With r2SCAN+rVV10, we obtain for Rb3PaSe8 (I-42m, tetragonal) an electron band mass of 8.10 m0.
With r2SCAN+rVV10, we obtain for NpI4 (C2/c, monoclinic) an electron band mass of 31.00 m0.
With r²SCAN, we obtain for Cd3(AsO4)2 (P-1) an electron band mass of 0.30 m0.
With r2SCAN+U, we obtain for Ba2LaCu2CoO7 (Pmmm, orthorhombic) an electron band mass of 0.62 m0.
With r²SCAN, we obtain for LiAg2AlF6 (Fm-3m, cubic) an electron band mass of 0.49 m0.
Calculations on CsCdBr3 (P63/mmc) with r2SCAN+rVV10 yield an electron band mass of 0.35 m0.
Calculations on PrMo2SbO9 (C2/c, monoclinic) with r²SCAN yield an electron band mass of 3.50 m0.
With r2SCAN+rVV10, we obtain for C6H16GeI2P2 (P-1, triclinic) an electron band mass of 1.00 m0.